First-principles data

According to r²SCAN, the (10-11) surface plane of CoGa3B4O12 (space group R32) (remark: with the H2O split) has an E_ads(H2O) on a metal or metalloid ion of -2.71 eV and a ΔΔE_ads(H2O − NH3) at a metal/metalloid ion site of -0.60 eV.

At the r2SCAN+rVV10 level, Cs2LiAlAsP (space group Pbam) shows a net magnetic moment μ of 0.00 μB/atom.

At the r²SCAN level, Ga4MgGeP6 (space group C222) shows a rigidity modulus of 49 GPa and a Young's modulus of 122 GPa.

According to r2SCAN+rVV10, W2Te3Se (space group Pmn2_1) has a net magnetic moment μ of 0.00 μB/atom.